DFT results

- ordered InP0.2As0.4Sb0.4 (C2/m): hybrid DFT (HSE06) formation energy from the elements -0.03 eV atom⁻¹
- NiLi7 (Fm-3m): DFT (LDA) formation energy from the elements 0.09 eV atom⁻¹
- Ti3Pt2Al (P4/mmm): TM formation energy from the elements -0.71 eV atom⁻¹
- Y2ZnAl (P4/mmm): RPA@r2SCAN formation energy from the elements -0.46 eV atom⁻¹
- InAsS4 (I-4): optB88-vdW (remark: doubtful: it includes the strain energy of another functional's geometry) formation energy from the elements -0.31 eV atom⁻¹
- Ca3MgF8 (Immm): SevenNet-l3i5+D3(BJ) (machine-learned potential) formation energy from the elements -3.87 eV atom⁻¹
- PdNi2Al3 (P4/mmm): WC formation energy from the elements -0.72 eV atom⁻¹
- In2AlGaB2P6 (P1): AM05 (remark: doubtful: it includes the strain energy of another functional's geometry) formation energy from the elements -0.19 eV atom⁻¹
- ordered Sn0.5Ge0.5S (Pm): DFT (LDA) formation energy from the elements -0.43 eV atom⁻¹
- Hf3MoSe5Te3 (P3m1): rVV10 formation energy from the elements -0.84 eV atom⁻¹
- YCoNiB2 (I-4m2): SevenNet-0 (machine-learned potential) formation energy from the elements -0.58 eV atom⁻¹
- TiMo2AlC2 (P63/mmc): LAK formation energy from the elements -0.49 eV atom⁻¹
- Zn2PtAg (Pmmm): hybrid DFT (HSE06) (remark: doubtful: it includes the strain energy of another functional's geometry) formation energy from the elements -0.38 eV atom⁻¹
- InGaBAs3 (Cm): DFT (PBEsol) formation energy from the elements -0.04 eV atom⁻¹
- Ti2Rh (Fd-3m): hybrid DFT (HSE06) formation energy from the elements 0.02 eV atom⁻¹
- Zr6AgAuZn4 (I4/mmm): DFT (PBEsol) formation energy from the elements -0.29 eV atom⁻¹
- Mo2RhIr (Pmmm): PET-MAD-S 1.6 (machine-learned potential) formation energy from the elements -0.21 eV atom⁻¹
- LaCo2B2 (Fddd): DFT (r2SCAN) formation energy from the elements -0.39 eV atom⁻¹
- CsAuZnTe2 (Cmme): vdW-DF3-opt2 formation energy from the elements -0.55 eV atom⁻¹
- CuCdGaS3 (Cm): hybrid DFT (HSE06) formation energy from the elements -0.73 eV atom⁻¹
- ordered HfS1.5Te0.5 (Pm): optB88-vdW formation energy from the elements -1.65 eV atom⁻¹
- Hf2RhAu3 (P4mm): DFT (LDA) (remark: doubtful: it includes the strain energy of another functional's geometry) formation energy from the elements -0.71 eV atom⁻¹
- SrAg2Zn (R3m): MACE-MPA-0 (machine-learned potential) formation energy from the elements -0.21 eV atom⁻¹
- TiRh4Zn2Ga (P4/mmm): DFT (PBEsol) formation energy from the elements -0.72 eV atom⁻¹